DFT results

PBEsol on HSE06 geometries gives C(Si)-F(i) in diamond cubic Si in Fd-3m, cubic (charge 0, spin 1/2, about Cs symmetry, nucleus: Si with 4 Si at 2.35 to 2.39 Å, 5.14 Å from the atom with the most spin) (remark: this charge is never the stable one; probably depends on the cell's size; the isotropic part lacks core polarization) an isotropic ²⁹Si hyperfine coupling a of -43.3 MHz and an axial ²⁹Si hyperfine coupling b (A∥ = a + 2b) of -1.46 MHz.